Within HSE06 hybrid DFT, InAgPt₂ (space group #123) is found to have a DOS near E_F (about ±0.2 eV) of 0.196 states/eV per atom, a Fermi velocity averaged over the Fermi surface of 7.729 10⁵ m/s, a Hill shear modulus of 59.55 GPa, a modulus of elasticity (Hill average) of 159.9 GPa, an elastic stiffness c11 of 220.5 GPa and an elastic stiffness c12 of 143.3 GPa.

AuMo (space group #67) was studied in GGA-PBEsol, where its DOS near E_F (about ±0.2 eV) equals 0.679 states/eV per atom and its Fermi velocity averaged over the Fermi surface equals 5.270 10⁵ m/s.